DFT results

We ran DFT-HSE06 on the (11-20) surface of FrZnAs (P-6m2) (6.4 Å film) and found that its CBM depth below vacuum is 2.23 eV.
We ran DFT-HSE06 on monoclinic ordered SnSi1.5Ge1.5C (No. 5) and found that its calculated max. energy gap near E_F is 0.548 eV and its calculated gap between the highest occupied and lowest unoccupied levels is 0.548 eV.
When LaY5As5P (Cm) is calculated with BEEF-vdW, the near-Fermi-level density of states (DOS, window half-width ≈ 0.4 eV) is 0.120 states/eV per atom.
We ran DFT-r2SCAN on a (110) slab of tetragonal Fe5TaTi4 (No. 123) (8.3 Å film) (remark: doubtful) and found that its work function φ is 4.58 eV.
We ran DFT-r2SCAN on monoclinic ordered Sn0.5Ge0.5S0.25Te0.75 (No. 8) and found that its median energy of optical transitions is 1.598 eV.
We ran DFT-r2SCAN on the Ni(Co) defect in hexagonal CoMnGe (No. 194) (1 in 12) and found that its cell parameter a is 4.066 Å, its unit-cell edge length c is 5.343 Å, its average distance from the dopant site to its 11 nearest neighbors is 2.617 Å and its relative variation of the volume per atom is 0.249 %.
When monoclinic Sn3GeO5 (No. 4) is calculated with DFT-HSE06, the cell parameter a is 5.426 Å, the b is 10.12 Å and the unit-cell edge length c is 5.521 Å.
We ran DFT-HSE06 on the Si(O) defect in monoclinic WBaO4 (No. 15) (1 in 16) and found that its unit-cell edge length c is 13.77 Å, its mean distance between the dopant and the closest atom is 1.805 Å and its relative variation of the volume per atom is 5.272 %.
When the Al(Pd) defect in 1T-PdTe2 (1 in 9) is calculated with DFT-HSE06, the substitution energy is 0.31 eV.
When the Mg(Ta) defect in trirutile VTa2O6 (1 in 8) is calculated with DFT-HSE06 (remark: not the ground state), the calculated gap between the highest occupied and lowest unoccupied levels is 0.324 eV, the net spin magnetisation per cell is 9 Bohr magnetons and the largest atomic spin magnetic moment is 2.438 Bohr magnetons.
We ran DFT-r2SCAN on a (0001) slab of hexagonal Rh3V (No. 194) (12.8 Å film) and found that its near-Fermi-level density of states (DOS, window half-width ≈ 0.2 eV) is 1.022 states/eV per atom.
We ran r2SCAN+SOC on the neutral v(W) defect (site 1 of 2) in orthorhombic MoW2Ta2Si10 (No. 42) (45-atom cell) and found that its near-Fermi-level density of states (DOS, window half-width ≈ 0.4 eV) is 0.251 states/eV per atom.
We ran DFT-HSE06 on a (10-10)-oriented film of SnSc2MgO6 (about 9 Å thick (on the ordered crystal's own axes), with Ga for the outermost Sc) and found that its ionisation energy is 6.92 eV.
We ran HSEsol on a (001) slab of B-Ta2O5 (8.1 Å film) and found that its ionisation energy is 9.53 eV.
We ran DFT-HSE06 on orthorhombic MoPbCaO5 (No. 44) and found that its calculated band gap is 3.41 eV.
When the neutral Ba(i) defect in tetragonal RhIrBaB2 (No. 119) (25-atom cell, from the pure elements) is calculated with PET-MAD-S 1.6 (machine-learned potential), the formation enthalpy is 3.41 eV.
When a neutral Ba-on-Pb antisite in BaPbSn2O6 (Pmm2) (40-atom cell, from the pure elements) is calculated with WC (remark: doubtful: it includes the strain energy of another functional's geometry), the formation enthalpy is -4.59 eV.
We ran DFT-PBEsol on a neutral Co-on-Hf antisite in HfCoGe (P-62c) (36-atom cell) and found that its average outward breathing displacement of the defect's nearest neighbours is -0.066 Å and its greatest distance moved by any host atom is 0.186 Å.
When ThCr2Si2-type Ir2TbSi2 is calculated with DFT-HSE06, the net spin moment is 1.23 μ_B/atom.
We ran DFT-PBEsol on trigonal Ni8Co2MnFe (No. 162) and found that its elastic modulus C13 is 122.1 GPa, its elastic modulus C33 is 422.8 GPa, its elastic modulus C44 is 89.28 GPa, its ω_max(Γ) of the simulation cell is 306.1 cm⁻¹, its largest atomic spin magnetic moment is 2.735 Bohr magnetons and its Poisson's ratio (Voigt–Reuss–Hill average) is 0.294.
We ran HISS on BiMnO3 (Pnma) and found that its net spin moment is 0.80 μ_B/atom. Measurements on BiMnO3 (monoclinic perovskite, C2/c) find a saturation moment per atom of 0.72 μB.
When VCd3Ga3 (R-3m) is calculated with GAM, the ΔE_f is 0.05 eV/atom.
We ran DFT-r2SCAN on the neutral B(i) defect in tetragonal Cu6CaAs2 (No. 123) (36-atom cell, from the pure elements) and found that its formation enthalpy is 1.67 eV.
We ran DFT-r2SCAN on the neutral Sc(Al) defect in hexagonal Al3Ga2PtSc3 (No. 189) (27-atom cell, from the pure elements) and found that its formation enthalpy is 1.15 eV.